Computed values

compound; space group; functional; static dielectric constant ε0
Y2Ti3MoO12; P21; DFT (r2SCAN); 58.9